According to r2SCAN+rVV10, a surface Co atom (bonded to 7 Si, and to S of the adsorbate; 0.3 Å below the adsorbate-free surface's top heavy atom) beside intact adsorbed MeSH on bare CoSi2(111), ending in a Si-Co-Si trilayer (coverage 0.91 per nm²) has a shortest bond length Co-Si of 2.29 Å, a longest bond length Co-Si of 2.53 Å and a bond length Co-S (to the adsorbate) of 2.24 Å.